Q: What does r²SCAN give for cubic W2Be3Si (P4332)?
A: The V/N is 11 A^3/atom.